Computed values

plasma-free ALD of W metal on W(110) by successive pulses of WOCl4, O2 and CH3OH, doses: 10 Pa for 2 s then 100 Pa for 10 s then 100 Pa for 10 s, with 5 s purges | a mean-field microkinetic model on RPBE//rev-vdW-DF2 (worse than guessing on published processes) (remark: this model missed its lab check; saturation is unsure, as dense layers rebuild the surface; no growth of W, with solid W17O47 favoured; that may be false, as this functional puts deposition too far uphill) | net W growth per cycle (400 °C) 0.00 atoms/nm²